We ran r²SCAN + SOC on rhombohedral HgZrI2 [R3m, rhombohedral] and found that its spin-splitting energy ΔE (VB) is 110 meV, its spin splitting of the conduction band is 0.00 meV and its CB spin-splitting coefficient α is 0.21 eV Å.
When Na3Y(BO3)2 [P21/c] is calculated with r²SCAN + SOC, the spin-splitting energy ΔE (VB) is 0.00 meV, the spin-splitting coefficient α_VB is 0.00 eV Å, the spin splitting of the conduction band is 0.00 meV and the CB spin-splitting coefficient α is 0.00 eV Å.